Computed values

compound & theory & remark & result \\
\hline
melt-quenched amorphous La2O3-doped SiO2 (9.3 mol% La2O3) & r2SCAN+rVV10 & a learned potential made the glass & density ρ 3.02 g/cm^3 \\
melt-quenched amorphous SiO2-Ta2O5-Y2O3 (20.4 mol% Ta2O5 and 11.2 mol% Y2O3, balance SiO2) & a learned potential & - & density ρ 4.356 g/cm^3; number of atoms per unit volume 67.742 atoms/nm³; mean cation coordination number 4.862 \\
melt-quenched amorphous Al0.38Si0.28Sr0.2Hf0.14O1.13N0.32 & r2SCAN+rVV10 & a learned potential made the glass & density ρ 4.200 g/cm^3; elastic modulus 97.901 GPa; mean cation coordination number 4.824; average bond length d_avg 2.049 angstrom; formation energy per atom -2.803 eV atom⁻¹ \\
amorphous Si60Al40 oxynitride with 32% N & r2SCAN+rVV10 & a learned potential made the glass & density ρ 2.83 g/cm^3 \\
melt-quenched amorphous B2O3-CaO (34.2 mol% B2O3, balance CaO) & r2SCAN+rVV10 & a learned potential made the glass & density ρ 2.770 g/cm^3; elastic modulus 62.972 GPa; mean cation coordination number 4.846; average bond length d_avg 2.067 angstrom; formation energy per atom -3.010 eV atom⁻¹ \\
melt-quenched amorphous Ta2O5-Nb2O5-HfO2 (25.4 mol% Nb2O5 and 24.6 mol% HfO2, balance Ta2O5) & r2SCAN+rVV10 & a learned potential made the glass & density ρ 6.604 g/cm^3; elastic modulus 81.251 GPa; mean cation coordination number 5.651; average bond length d_avg 1.973 angstrom; formation energy per atom -3.046 eV atom⁻¹ \\
a-W61Al26Ti13 & r2SCAN & a learned potential made the glass & density ρ 12.965 g/cm^3; mean coordination 12.628; average bond length d_avg 2.848 angstrom; formation energy per atom 0.162 eV atom⁻¹ \\
amorphous Ge40Ga25Se35 & r2SCAN+rVV10 & a learned potential made the glass & density ρ 5.03 g/cm^3 \\
melt-quenched amorphous Si0.81Mg0.14Y0.05O0.94N0.6 & a learned potential & - & density ρ 2.843 g/cm^3; number of atoms per unit volume 80.409 atoms/nm³; mean cation coordination number 4.215 \\
amorphous Ge36Sb6Te58 & a learned potential & - & density ρ 5.559 g/cm^3; number of atoms per unit volume 31.154 atoms/nm³; mean coordination number ⟨r⟩ 3.041 \\
melt-quenched amorphous In2O3-SnO2-GeO2-ZnO (25 mol% In2O3, 23.8 mol% GeO2 and 15 mol% ZnO, balance SnO2) & r2SCAN+rVV10 & a learned potential made the glass & density ρ 6.21 g/cm^3 \\
melt-quenched amorphous La0.52Si0.48O1.02N0.48 & a learned potential & - & density ρ 4.922 g/cm^3; number of atoms per unit volume 68.147 atoms/nm³; mean cation coordination number 5.632 \\
melt-quenched amorphous Te76As10Se8In6 & r2SCAN+rVV10 & a learned potential made the glass & density ρ 5.64 g/cm^3 \\
melt-quenched amorphous Ta2O5-doped SiO2 (7.5 mol% Ta2O5) & a learned potential & - & density ρ 2.878 g/cm^3; number of atoms per unit volume 64.494 atoms/nm³; mean cation coordination number 4.148 \\
melt-quenched amorphous S63Sb37 & r2SCAN+rVV10 & a learned potential made the glass & density ρ 4.00 g/cm^3 \\
melt-quenched amorphous SiO2-SrO-GeO2 (21 mol% SrO and 18 mol% GeO2, balance SiO2) & r2SCAN+rVV10 & a learned potential made the glass & density ρ 3.131 g/cm^3; elastic modulus 65.248 GPa; mean cation coordination number 4.602; average bond length d_avg 1.954 angstrom; formation energy per atom -2.815 eV atom⁻¹ \\
melt-quenched amorphous HfO2-TeO2 (35 mol% HfO2, balance TeO2) & r2SCAN+rVV10 & a learned potential made the glass & density ρ 6.530 g/cm^3; elastic modulus 61.575 GPa; mean cation coordination number 4.798; average bond length d_avg 2.027 angstrom; formation energy per atom -2.011 eV atom⁻¹ \\
melt-quenched amorphous Al2O3-Lu2O3 (32 mol% Lu2O3, balance Al2O3) & r2SCAN+rVV10 & a learned potential made the glass & density ρ 5.56 g/cm^3 \\
melt-quenched amorphous HfO2-Al2O3-MgO (13 mol% Al2O3 and 12.4 mol% MgO, balance HfO2) & r2SCAN+rVV10 & a learned potential made the glass & density ρ 7.92 g/cm^3 \\
melt-quenched amorphous Se77Sb23 & a learned potential & - & density ρ 4.877 g/cm^3; number of atoms per unit volume 33.073 atoms/nm³ \\
amorphous Zr29Y27Cu22Ti22 & r2SCAN & a learned potential made the glass & density ρ 5.72 g/cm^3 \\
amorphous Si66B21Ca13 oxynitride with 16% N & r2SCAN+rVV10 & a learned potential made the glass & density ρ 2.448 g/cm^3; elastic modulus 74.691 GPa; mean cation coordination number 4.026; average bond length d_avg 1.760 angstrom; formation energy per atom -2.599 eV atom⁻¹ \\
amorphous Si56Al36Mg8 oxide & r2SCAN+rVV10 & a learned potential made the glass & density ρ 2.58 g/cm^3 \\
amorphous Hf74Si18Mg8 oxide & r2SCAN+rVV10 & a learned potential made the glass & density ρ 7.72 g/cm^3 \\